Computed values

* Au$_2$InGa$_2$ in P6$_3$/mmc, (10$\bar{1}$0) face, half a plane of In termination above AuGa: r2SCAN meta-GGA mean tensile surface stress (τ$_{11}$ + τ$_{22}$)/2 -0.4 N/m
* HgCd$_2$Te$_3$ in Cc, (010) face, HgCdTe$_2$ termination above Cd$_2$Te$_2$: r2SCAN+rVV10 mean tensile surface stress (τ$_{11}$ + τ$_{22}$)/2 0.3 N/m
* Sc$_6$Zr$_2$O in C2/m, (001) face, half a plane of O termination above 2 Sc: r2SCAN meta-GGA mean tensile surface stress (τ$_{11}$ + τ$_{22}$)/2 -0.6 N/m
* Ti2VPd in P4/mmm, (101) surface, ending in half a plane of V over Ti: r2SCAN meta-GGA mean tensile surface stress (τ$_{11}$ + τ$_{22}$)/2 1.5 N/m